Simulation summary

Task: estimate the r²SCAN result for a neutral Pb monovacancy (site 1 of 8) in ordered PbS₀.₆₂₅Se₀.₃₇₅ [Pm, no. 6] (32-atom cell, chemical potentials of the pure elements).
Answer: formation energy 2.55 eV

Q: What does HSE give for a neutral Cr vacancy in La2Cr2CSi2 [I4/mmm] (35-atom cell, from the pure elements) (remark: doubtful: it includes the strain energy of another functional's geometry)?
A: The formation energy is 1.58 eV.

Q: What does r²SCAN give for a neutral Al-on-Sb antisite in GaAl3As3Sb [P3m1] (32-atom cell, from the pure elements) (remark: doubtful)?
A: The formation energy is 2.05 eV.

Task: estimate the HSE result for a neutral P vacancy (site 1 of 2) in Sr8AuP5 [I-4] (28-atom cell, from the pure elements) (remark: doubtful: it includes the strain energy of another functional's geometry).
Answer: formation energy 3.30 eV

Q: What does r²SCAN give for a neutral In monovacancy (12-fold site) in Rh₂In₅ [C2/m, no. 12] (28-atom cell, Rh-rich growth conditions)?
A: The formation energy is 0.29 eV.

Task: estimate the HSE result for a neutral Sn monovacancy (next to 3 Se and 3 Sn) in Sn₅Se₄ [P2₁/c, no. 14] (36-atom cell, Sn-rich growth conditions) (remark: doubtful: it includes the strain energy of another functional's geometry).
Answer: formation energy 0.80 eV

Task: estimate the HSE result for a neutral Sr interstitial in Sr₃RhN₃ [P6₃/m, no. 176] (28-atom cell, chemical potentials of the pure elements) (remark: doubtful: it includes the strain energy of another functional's geometry).
Answer: formation energy 1.98 eV

Q: What does r²SCAN+D3(BJ) give for a neutral Zn monovacancy (6-fold site) in ordered Mg₀.₅Zn₁.₅SnO₄ [Imm2, no. 44] (28-atom cell, chemical potentials of the pure elements)?
A: The formation energy is 5.98 eV.

Q: What does GGA-PBEsol give for a neutral Ba vacancy (next to 2 Ba, 6 Ca and 4 Sr) in Ba3Sr3Ca8 [P-1] (28-atom cell, from the pure elements)?
A: The formation energy is 1.00 eV.

Q: What does MACE-MPA-0 (machine-learned potential) give for neutral Co on the S site (5-fold site) in FeCo₈S₈ [Fm3̄m, no. 225] (34-atom cell, chemical potentials of the pure elements)?
A: The formation energy is 3.32 eV.

Task: estimate the TM result for a neutral Sb vacancy in YNi4Sb2 [P42/mnm] (28-atom cell, from the pure elements) (remark: doubtful: it includes the strain energy of another functional's geometry).
Answer: formation energy 3.00 eV

Task: estimate the r²SCAN+rVV10 result for a neutral Pt vacancy in CoPtNiSi3 [R3m] (24-atom cell, from the pure elements) (remark: doubtful: it includes the strain energy of another functional's geometry).
Answer: formation energy 2.01 eV

Q: What does PET-OMat-S (machine-learned potential) give for neutral Al on the Ti site in Hf₂Ti₂Al₃ [Cmmm, no. 65] (28-atom cell, chemical potentials of the pure elements)?
A: The formation energy is 0.38 eV.

Task: estimate the PET-OMat-S (machine-learned potential) result for a neutral Sb vacancy in B3PAsSb [Cm] (36-atom cell, from the pure elements) (remark: doubtful: this method may have relaxed the cell to another structure than the given one).
Answer: formation energy 4.04 eV

Task: estimate the r²SCAN+D4 result for a neutral As vacancy in B4P2AsSb [P-4m2] (32-atom cell, from the pure elements) (remark: doubtful: it includes the strain energy of another functional's geometry).
Answer: formation energy 5.55 eV

Q: What does r²SCAN+D3(BJ) give for a neutral Nb vacancy in HfNbSeTe3 [Pm] (24-atom cell, from the pure elements)?
A: The formation energy is 2.84 eV.

Task: estimate the r²SCAN result for a neutral Al-on-Sn antisite in La9AlSn2 [P4/mmm] (24-atom cell, from the pure elements).
Answer: formation energy 1.29 eV

Task: estimate the GGA-PBEsol result for a neutral Al-on-Ni antisite in Zr2NiAu3Al2 [P3m1] (32-atom cell, from the pure elements).
Answer: formation energy 0.88 eV

Task: estimate the PBEsol+D3 result for a neutral S monovacancy (next to 3 Cd and 1 Zn) in ordered Cd₀.₅Hg₀.₂₅Zn₀.₂₅S [P1, no. 1] (32-atom cell, chemical potentials of the pure elements) (remark: doubtful: it includes the strain energy of another functional's geometry).
Answer: formation energy 3.56 eV

Task: estimate the LDA result for a neutral Cu interstitial in ordered GeS₀.₁₂₅Se₀.₈₇₅ [Cm, no. 8] (32-atom cell, chemical potentials of the pure elements) (remark: doubtful: it includes the strain energy of another functional's geometry).
Answer: formation energy 0.87 eV

Q: What does HSE06+D3(BJ) give for a neutral Hf monovacancy in Hf₂Zr₂NbS₁₀ [P3̄m1, no. 164] (45-atom cell, chemical potentials of the pure elements) (remark: doubtful: it includes the strain energy of another functional's geometry)?
A: The formation energy is 7.54 eV.

Task: estimate the HSE result for a neutral In interstitial in ordered MgIn₄.₅Ga₀.₅ [P4/mmm, no. 123] (24-atom cell, chemical potentials of the pure elements) (remark: doubtful: it includes the strain energy of another functional's geometry).
Answer: formation energy 0.52 eV

Task: estimate the HSE result for neutral Se on the Zn site (site 5 of 5) in MgZn₅S₄Se₂ [Cm, no. 8] (24-atom cell, chemical potentials of the pure elements) (remark: doubtful: it includes the strain energy of another functional's geometry).
Answer: formation energy 4.32 eV

Task: estimate the GGA-PBEsol result for a neutral N monovacancy (site 3 of 4) in Al₆N₄PSb [Cm, no. 8] (24-atom cell, chemical potentials of the pure elements) (remark: doubtful: it relaxed to a cell whose proportions differ from the given one's by over 8%).
Answer: formation energy 2.62 eV

Task: estimate the optPBE-vdW result for a neutral Zr monovacancy (site 2 of 2) in Zr₄InSiC₂ [P6̄m2, no. 187] (32-atom cell, chemical potentials of the pure elements) (remark: doubtful: it includes the strain energy of another functional's geometry).
Answer: formation energy 4.74 eV

Q: What does HSE give for a neutral Sn vacancy in Cu4In3Sn [Pmm2] (32-atom cell, from the pure elements) (remark: doubtful: it includes the strain energy of another functional's geometry)?
A: The formation energy is 1.14 eV.

Task: estimate the HSE06+D3(BJ) result for a neutral S monovacancy (site 4 of 5) in Hf₂Sn₃S₁₀ [P3̄m1, no. 164] (45-atom cell, chemical potentials of the pure elements) (remark: doubtful: it includes the strain energy of another functional's geometry).
Answer: formation energy 2.07 eV

Task: estimate the GGA-PBEsol result for a neutral Si interstitial in LaV₂Si₂C [P4/mmm, no. 123] (24-atom cell, chemical potentials of the pure elements).
Answer: formation energy 4.07 eV

Q: What does GGA-PBEsol give for a neutral Fe vacancy (next to 4 Fe, 2 Ni and 6 Pt) in Fe6Pt5Ni [Immm] (36-atom cell, from the pure elements)?
A: The formation energy is 1.85 eV.

Task: estimate the HSE result for a neutral Ta vacancy (6-fold site) in Ta5MoN6 [P31m] (36-atom cell, from the pure elements) (remark: doubtful: it includes the strain energy of another functional's geometry).
Answer: formation energy 2.25 eV

Task: estimate the LDA result for a neutral Li interstitial in InAl₂NP₂ [I4̄m2, no. 119] (30-atom cell, chemical potentials of the pure elements) (remark: doubtful: it includes the strain energy of another functional's geometry).
Answer: formation energy -0.31 eV

Q: What does PET-OMat-S (machine-learned potential) give for neutral Sn on the In site in In₂SnBr₂I₂ [P1̄, no. 2] (35-atom cell, chemical potentials of the pure elements)?
A: The formation energy is 0.78 eV.